Ge(111) with a full top-site Cl termination (one Cl per top Ge atom) after adsorbing 3.2 Cl per nm², removal of one surface atom as GeCl2(g), 1.25 nm² cell; r²SCAN+rVV10 (remark: not checked against measurements; a rebuilt layer, which a real surface needn't reach; an upper bound); minimum removal energy over the sites sampled, any ligands coming from the surface: 0.94 eV
H/GaAs(110) with 8.9 H atoms nm⁻² adsorbed on the originally clean surface, removal of one surface atom as GaH3(g), 1.35 nm² cell; rev-vdW-DF2//r²SCAN+rVV10 (remark: not checked against measurements; an upper bound); minimum removal energy over the sites sampled, any ligands coming from the surface: 4.14 eV
initially bare Si(111), with adatoms and rest atoms (2×2), after adsorbing 11.7 F per nm², removal of one surface atom as SiF4(g), 1.53 nm² cell; rev-vdW-DF2//r²SCAN+rVV10 (remark: not checked against measurements; a rebuilt layer, which a real surface needn't reach; an upper bound); minimum removal energy over the sites sampled, any ligands coming from the surface: 1.91 eV
S adsorbed on clean Rh(100), coverage 10.5 nm⁻², removal of one surface atom as Rh(g), 1.15 nm² cell; rev-vdW-DF2//r²SCAN+rVV10 (remark: not checked against measurements; a rebuilt layer, which a real surface needn't reach; an upper bound; r2SCAN+rVV10's magnetism here may be an artefact); minimum removal energy over the sites sampled, any ligands coming from the surface: 6.58 eV
AlN(0001), with OH on three in four of the top Al atoms and H2O on the rest, after adsorbing 4.0 HCl per nm², removal of one surface atom as AlCl3(g), 1.00 nm² cell; r²SCAN+rVV10 (remark: not checked against measurements; a rebuilt layer, which a real surface needn't reach; an upper bound; the polar slab has an unscreened field; the starting surface has a lower form); minimum removal energy over the sites sampled, any ligands coming from the surface: 3.96 eV
hydroxylated α-Al2O3(1-102), with 4.1 terminal OH and 4.1 bridging OH per nm², after adsorbing 1.6 HCl per nm², removal of one surface atom as H2O(g), 1.22 nm² cell; rev-vdW-DF2//r²SCAN+rVV10 (remark: not checked against measurements; an upper bound; the starting surface has a lower form); minimum removal energy over the sites sampled, any ligands coming from the surface: 1.73 eV
4H-SiC(112̄0), clean before adsorbing 3.7 Cl nm⁻², removal of one surface atom as SiCl(g), 1.07 nm² cell; HSE06//r²SCAN+rVV10 (remark: not checked against measurements; an upper bound); minimum removal energy over the sites sampled, any ligands coming from the surface: 4.94 eV
hydrogen-terminated (100) surface of Si₀.₅Ge₀.₅ in the 2×1 reconstruction, each dimer atom singly capped, following adsorption of 13.1 oxygen atoms per square nanometer, removal of one surface atom as SiO(g), 1.23 nm² cell; HSE06//r²SCAN+rVV10 (remark: not checked against measurements; a rebuilt layer, which a real surface needn't reach; an upper bound; one random arrangement of the alloy); minimum removal energy over the sites sampled, any ligands coming from the surface: 4.50 eV